Computed values

| formula | space group | method | result |
|---|---|---|---|
| Sr₂Zn₂GeSn | P6̄m2 | MACE-MPA-0 (machine-learned potential) | C44 29.72 GPa; Hill-averaged Poisson ratio 0.249; aggregate compressional wave velocity V_P 3.926 km/s; transverse wave speed c_T in a polycrystalline solid 2.271 km/s; Debye temperature derived from elastic moduli 250.3 K |
| Ce2YCd9 | Immm | HSE06 | calculated VBM–CBM gap 0.00 eV |